Calculations on an oxygen interstitial defect in w-AlN (charge 0, atom: O with 1 N at 1.47 Å and 2 Al at 1.73 to 1.83 Å, part of the defect) with HSE06 ΔSCF on r2SCAN geometries (remark: such values missed their lab check) yield a ΔE<sub>B</sub>(O 1s) relative to O_N (q = +1) of -1.19 eV. Calculations on an O atom (bonded to 1 B at 1.37 Å and 1 Si at 1.65 Å with an angle of 131°; bonded to the added B; 2.0 Å into the amorphous SiO2 from the interface) at a Si dangling bond (backed by three O) with B in place of the Si (charge 0; 3.3 Å into the amorphous SiO2 from the interface) in a stack of SiO<sub>2</sub> on (001)-oriented Si with r2SCAN ΔSCF on HSE06 geometries (remark: atoms' shifts narrowly missed their lab check; one small model of the interface) yield an O 1s binding energy shift relative to the average inside the defect-free amorphous SiO<sub>2</sub> of -0.34 eV. Calculations on an O atom (neighbours Ga at 1.81 Å (which has 4 O), Zn at 1.96 Å (4 O), Zn at 1.96 Å (4 O); 2.81 Å from the defect) at an O vacancy (charge 0; the missing O was bonded to 1 In, 1 Ga and 2 Zn; nearest metals In at 1.7 Å, Ga at 1.7 Å, Zn at 2.4 Å, Zn at 2.8 Å and In at 3.6 Å) in InGaZnO<sub>4</sub> in the amorphous state with HSE06 ΔSCF on r2SCAN geometries (remark: not checked against measurements; a learned potential made the glass) yield a core-electron binding energy shift ΔCEBE of O 1s from the O mean in the defect-free film of -0.49 eV. With r2SCAN ΔSCF, we obtain for an O atom (neighbours Ga at 1.90 Å (which has 4 O), Zn at 1.96 Å (4 O), Zn at 2.04 Å (4 O), Zn at 2.05 Å (4 O); 2.46 Å from the defect) at interstitial H (charge -1; as H on metal; nearest metals Ga at 1.6 Å, Zn at 2.0 Å, Zn at 2.8 Å, Zn at 2.9 Å and Zn at 3.1 Å) in amorphous Ga-Zn-O with Ga:Zn = 1:5 (remark: not checked against measurements; a learned potential made the glass; usually not the lowest form at this charge; includes a lasting rearrangement of the glass; without the cell's charged background, about 0.2 eV higher per unit of positive charge) a core-electron binding energy shift ΔCEBE of O 1s from the O mean in the defect-free film of 0.15 eV. With LAK ΔSCF on r2SCAN geometries, we obtain for an O atom (neighbours Zn at 2.07 Å (which has 4 O), In at 2.09 Å (6 O), In at 2.11 Å (6 O), In at 2.20 Å (5 O); 2.5 Å from the defect) at interstitial H (charge -1; as H on metal; nearest metals Zn at 1.7 Å, In at 2.0 Å, In at 3.0 Å, Zn at 3.1 Å and In at 3.5 Å) in amorphous mixed oxide of indium, gallium and zinc in the atomic proportions 5:1:3 (remark: not checked against measurements; a learned potential made the glass; usually not the lowest form at this charge; without the cell's charged background, about 0.2 eV higher per unit of positive charge) a core-electron binding energy shift ΔCEBE of O 1s from the O mean in the defect-free film of -0.70 eV. With HSE06 ΔSCF on r2SCAN geometries, we obtain for an O atom (neighbours Zn at 2.02 Å (which has 4 O), Zn at 2.04 Å (4 O), In at 2.12 Å (5 O), Zn at 2.21 Å (5 O); 2.69 Å from the defect) at an O vacancy (charge +2; the missing O was bonded to 2 In and 1 Zn; nearest metals Zn at 2.1 Å, In at 2.2 Å, In at 2.3 Å, In at 3.3 Å and Zn at 3.5 Å) in amorphous In-Ga-Zn oxide (In:Ga:Zn = 2:1:3) (remark: not checked against measurements; a learned potential made the glass; without the cell's charged background, about 0.2 eV higher per unit of positive charge) a core-electron binding energy shift ΔCEBE of O 1s from the O mean in the defect-free film of 0.04 eV. Calculations on an O atom (in ClMoO2; bonded to Mo; one of 2 alike) of the adsorbed product of the step Si-H* + MoO2Cl2 → Si-MoO2Cl* + HCl on Si0.5Ge0.5(100)-(2×1), with one H on each dimer atom (coverage 0.82 per nm²) with r2SCAN ΔSCF on r2SCAN+rVV10 geometries (remark: not checked against measurements; one random arrangement of the alloy; the product may have lower forms; less sure, as electrons probably drifted into a level that the hole pulls down) yield an O 1s core-level shift with respect to Mo-bound O in gaseous MoO<sub>2</sub>Cl<sub>2</sub> of -3.32 eV and an O 1s final-state shift (screening part only) vs. Mo-bonded O in MoO<sub>2</sub>Cl<sub>2</sub>(g) of -2.45 eV. With PBEsol ΔSCF on HSE06 geometries, we obtain for an O atom (bonded to 1 Si at 1.77 Å and 2 Al at 1.89 to 1.92 Å; 1.7 Å from the defect's centre; 0.4 Å into the amorphous SiO2 from the interface) at an O vacancy (charge +2; 1.2 Å into the amorphous Al2O3 from the interface) in a stack of Al<sub>2</sub>O<sub>3</sub> on SiO<sub>2</sub> (both amorphous) (remark: atoms' shifts narrowly missed their lab check; one small model of the interface; includes a wider rearrangement of the stack; includes this model's interface dipole) an O 1s binding energy shift relative to the average inside the defect-free amorphous Al<sub>2</sub>O<sub>3</sub> of 2.79 eV, an O 1s core-level shift in the initial-state approximation, relative to the average for atoms inside the amorphous Al<sub>2</sub>O<sub>3</sub> in the absence of the defect of 2.88 eV and an O 1s binding energy shift arising from final-state effects, relative to the average line inside the amorphous Al<sub>2</sub>O<sub>3</sub> in the absence of the defect of -0.09 eV. With PBEsol ΔSCF on HSE06 geometries, we obtain for an O atom (bonded to 1 Si at 1.67 Å and 2 Hf at 2.10 to 2.11 Å; 2.3 Å from the defect's centre; 0.3 Å into the monoclinic HfO2 from the interface) at an O vacancy (charge +1; spin moment 1 μB; 2.6 Å into the monoclinic HfO2 from the interface) in a stack of monoclinic HfO<sub>2</sub>(001) film on an amorphous SiO<sub>2</sub> substrate (remark: atoms' shifts narrowly missed their lab check; one small model of the interface; the mean of any spin-split line) a change in the same atom's O 1s binding energy on introducing the defect of 0.62 eV. Calculations on an O atom (in O4Ru; bonded to Ru, and to Si of the surface) of reacted RuO4 (turned into CH3O4Ru (with CH3 from the slab, on Si)) on amorphous SiO2 with 2.1 OSiMe3 and 2.1 OH per nm² (coverage 0.69 per nm²) with r2SCAN ΔSCF on r2SCAN+rVV10 geometries (remark: not checked against measurements; one small patch, and a learned potential made the glass; the surface is metastable, as it has a lower form; other products may be lower) yield an O 1s core-level shift with respect to Ru-bound O in gaseous RuO<sub>4</sub> of -2.93 eV, an initial-state term of ΔE<sub>B</sub>(O 1s) relative to O attached to Ru in RuO<sub>4</sub> gas of -2.41 eV and an O 1s final-state shift (screening part only) vs. Ru-bonded O in RuO<sub>4</sub>(g) of -0.52 eV. Calculations on an O atom (bonded to 3 Zn at 1.91 to 2.06 Å and 1 In at 2.15 Å; 4.7 Å from the defect's centre; 2.8 Å into the amorphous InGaZn4O7 from the interface) at Si on Zn's site with added H (charge +1; 2.6 Å into the amorphous InGaZn4O7 from the interface) in a stack of Al<sub>2</sub>O<sub>3</sub> on InGaZn<sub>4</sub>O<sub>7</sub> (both amorphous) with HSE06 ΔSCF (remark: atoms' shifts narrowly missed their lab check; one small model of the interface; includes a wider rearrangement of the stack) yield an O 1s binding energy shift relative to the average inside the defect-free amorphous InGaZn<sub>4</sub>O<sub>7</sub> of -0.12 eV. With PBEsol ΔSCF on HSE06 geometries, we obtain for an O atom (bonded to 1 Si at 1.61 Å, 1 Zr at 2.07 Å and 1 Hf at 2.46 Å; 0.5 Å from the defect's centre; 0.1 Å into the orthorhombic Hf0.5Zr0.5O2 from the interface) at an O vacancy (charge +2; 0.3 Å into the orthorhombic Hf0.5Zr0.5O2 from the interface) in a stack of o-phase Hf<sub>0.5</sub>Zr<sub>0.5</sub>O<sub>2</sub>(100) on an amorphous SiO<sub>2</sub> layer (remark: atoms' shifts narrowly missed their lab check; one small model of the interface; the alloy is an ordered stand-in; includes a wider rearrangement of the stack; atoms move off their sites; the defect has rebonded away from its first site; not converged with the cell's size) a core-level O 1s binding-energy shift (relative to the mean line inside the orthorhombic Hf0.5Zr0.5O2 without the defect) of 1.52 eV and an initial-state part of the O 1s shift (relative to the mean line inside the orthorhombic Hf0.5Zr0.5O2 without the defect) of 0.83 eV.